Calculated properties

Crystal	System	Theory	Bader charge on the Re atom [e]	Hirshfeld magnetic moment of Re [μB]	Total magnetic moment [μB]	r_min(Re–C) [Å]
individual Re atom on free-standing graphene with a pore-6 defect (six atoms of one ring removed), its 6 edge atoms each decorated with a single H	where it lands	r2SCAN+rVV10	0.53	4.59	5	2.29